Calculated properties

| compound | system | method | remark | ΔE_seg for the most stable segregation site, bulk Ir substitutional reference (negative = attractive) [eV] |
|---|---|---|---|---|
| tantalum at the Σ9 (114)[1-10] symmetric tilt grain boundary in fcc iridium | one solute atom per 1.25 nm² | r2SCAN | this method missed its lab check | -0.58 |